{"formula": "(21-30) ZnO surface", "sg": "P63mc, hexagonal", "case": "ZnO termination above Zn2O2, from the bulk band edges", "xc": "DFT (r2SCAN)", "electron affinity [eV]": 4.95, "experiment": "ZnO (wurtzite, P63mc): electron affinity 4.35 eV"}
{"formula": "CdMg2Se3", "sg": "Cc, monoclinic", "case": "Se-on-Cd antisite defect (SeCd), optimal growth conditions for forming the defect", "xc": "r2SCAN+rVV10 with HSE06 band edges", "charge-state +2 formation energy (EF at the VB maximum) [eV]": 0.59, "charge-state +1 formation energy (EF at the VB maximum) [eV]": 0.93, "charge-state 0 formation energy (EF at the VB maximum) [eV]": 1.77, "charge-state -1 formation energy (EF at the VB maximum) [eV]": 3.92, "charge-state -2 formation energy (EF at the VB maximum) [eV]": 6.13}
{"formula": "InMgYS4", "sg": "Imma, orthorhombic", "case": "Zn on the In site (ZnIn)", "xc": "r2SCAN with HSE06 band edges", "zero-phonon line (ZPL) for electron capture at q = 0 [eV]": 1.17, "Franck-Condon shift dFC for capture of an electron by a center of charge 0 [eV]": 0.72, "mean phonon energy ħω for electron capture at q = 0 [meV]": 25, "lower bound on the HR factor for electron capture at charge 0": 28.7, "classical electron capture barrier ΔEb (initial charge 0) [eV]": 0.07}
{"formula": "Li4NpO5", "sg": "I4/m", "case": "(101) surface, ending in Li over O, from the bulk band edges", "xc": "DFT (r2SCAN)", "electron affinity [eV]": 2.61}